## amorphous InGaZnO4 quenched at 3 K/ps, O atom (bonded to 2 Ga and 1 Zn; 2.92 Å from the defect) at an O vacancy holding one H (charge -1; as H on metal; the missing O was bonded to 1 Ga and 2 Zn; nearest metals Ga at 1.8 Å, Zn at 2.0 Å, Zn at 2.7 Å, Ga at 3.0 Å and Ga at 3.3 Å)
HSE06 on r²SCAN geometries results
remark: such values missed their lab check; a learned potential made the glass; metals trap two of the electrons, and in HSE06 such forms are almost never as stable as charge +1; includes a lasting rearrangement of the glass
quadrupole coupling C_Q of ¹⁷O: 5.84 MHz